DFT results

| formula | case | method | remark | E_th (thermochemical, 0 K) [eV] |
|---|---|---|---|---|
| gas-phase dissociative ionization e⁻ + SiF4(py) → SiF4⁺ + pyridine + 2 e⁻ | py: pyridine | B2GP-PLYP-D3(BJ)//ωB97X-D3(BJ) | not checked against measurements | 15.73 |